Formula; Space group; Case; Functional; Remark; Result
ordered AlP0.6As0.4; C2, No. 5; neutral missing arsenic atom (v(As)), 30-atom cell; r2SCAN+D3(BJ)-ATM; -; "total magnetization of the cell 1 μ_B; maximum local spin moment 0.076 μ_B"
wolframite-type nickel molybdate; P2/c, No. 13; cadmium replacing nickel (Cd(Ni)), 1 in 4; DFT (PBEsol); not the ground state; "total magnetization of the cell 6 μ_B; maximum local spin moment 1.503 μ_B"
cubic BaZrO3; Pm-3m; Gd substituting for Ba, 12.5% Gd; r2SCAN meta-GGA; doubtful; "total magnetization of the cell 6.73 μ_B; maximum local spin moment 6.824 μ_B"
CaH4O4P2; C2/c, No. 15; chlorine replacing oxygen (Cl(O)) (2-fold site), 1 in 16; optB86b-vdW; -; "total magnetization of the cell 1 μ_B; maximum local spin moment 0.267 μ_B"
Ac2MnNiO6 (actinium manganese nickel oxide); C2/m, No. 12; zinc replacing manganese (Zn(Mn)), 1 in 4; r2SCAN+rVV10; -; "total magnetization of the cell 15 μ_B; maximum local spin moment 2.809 μ_B"
Ba3Hf2O7; I4/mmm; Sc substituting for Hf, 1 in 4; WC; doubtful; total magnetization of the cell 1 μ_B
Mg3Cd2HgS6 (magnesium cadmium mercury sulfide); P3m1, No. 156; gold replacing mercury (Au(Hg)), 1 in 4; TASK; doubtful: the moment doesn't fit the electron count, so bands are partly filled on this k-mesh; "total magnetization of the cell 0.556 μ_B; maximum local spin moment 0.158 μ_B"
InGaAlN3; P63mc; neutral N vacancy (next to 1 Ga and 3 In), 48-atom cell; DFT (PBEsol); doubtful; "total magnetization of the cell 0.375 μ_B; maximum local spin moment 0.018 μ_B"